Q: What does HSE06 give for interstitial H in amorphous Si2N2O (mean over sites) (remark: this method failed its lab check in oxides; a learned potential made the glass)?
A: The (0/-) defect level above the top of the valence band is 2.13 eV, the (0/-) defect level below the bottom of the conduction band is 2.55 eV, the (+/-) defect level above the top of the valence band is 2.72 eV and the (+/-) defect level below the bottom of the conduction band is 1.96 eV.

Q: What does r2SCAN give for the point defect Alᵢ in amorphous O₀.₇₁₄₃Ta₀.₂₈₅₇ (average over sites) (remark: the same calculation in HSE06 failed its lab check; a learned potential made the glass)?
A: The (3+/2+) defect level above the top of the valence band is 3.44 eV, the (2+/+) defect level above the top of the valence band is 3.30 eV and the (3+/+) defect level above the top of the valence band is 3.37 eV.